{"formula": "ScTiIr intermetallic", "sg": "P31m", "case": "Ti-site Hf, 1 of 9 replaced", "xc": "BEEF-vdW", "remark": "doubtful: it includes the strain energy of another functional's geometry", "substitution energy [eV]": 0.09}
{"formula": "Na2CdSTe", "sg": "P3m1", "case": "Cd-site Zn, 1 of 9 replaced", "xc": "r²SCAN", "calculated widest gap near the Fermi level [eV]": 1.911, "calculated gap between filled and empty levels [eV]": 1.911}